DFT results

Ag2GaAlO4 (P-3m1), neutral Ga vacancy, Ga-rich by r²SCAN → defect formation energy (no ionic relaxation) 9.72 eV, change in total magnetic moment 3 Bohr magnetons
ordered Hf0.5Zr0.5Au2(100) surface (P4/mmm, #123), outermost layer half a plane of ZrAu2, subsurface HfAu2 by r²SCAN → isotropic surface stress f (tensile positive) 1.7 N/m
Sr4Ti3IrO12 (P4/m), (001) surface, ending in Ti2O4 over Sr2O2, from the bulk band edges by HSE → ionization potential (IP) 6.1 eV
wurtzite AlN (P63mc), C on N's site next to Ga on Al's site by HSE (remark: C_N–Ga_Al(+5) may not be converged) → metastable (+5/+4) defect level above the top of the valence band 0.51 eV, metastable (+5/+4) defect level below the bottom of the conduction band 5.09 eV